Calculated properties

Compound, Functional, Remark, Result
bilayer Cr3S4, r2SCAN+rVV10, -, perpendicular interlayer spring constant per unit area (k_⊥) 60.1 GPa/nm; interlayer shear force constant per unit area 21.2 GPa/nm; interlayer gap between outermost atomic planes 2.94 Å
P63/mmc Nb2AlC(0001) on Cmc21 SrBi2Ta2O9(110), r2SCAN+rVV10, this method failed a lab check: work of separation, work of separation 3.93 J/m^2
film of cubic PtAl(100) on tetragonal ZrO2(001), r2SCAN+rVV10 with HSE06 band edges, this method failed a lab check: a barrier's change between two metals on one substrate, n-type SBH 1.63 eV; p-type SBH 4.07 eV
cubic MgS(100) on top of tetragonal Ba2SnO4(001), r2SCAN+rVV10, -, work of separation 0.508 J/m^2; shortest film–substrate distance 1.97 Å; interface dipole potential 1.67 eV